DFT results

TiMnCo2 (P4/mmm) / GGA-PBEsol (remark: doubtful: the cell and its end members may not have kept one structure) / mixing energy relative to TiCo and MnCo in the Pm-3m structure -78.50 meV per atom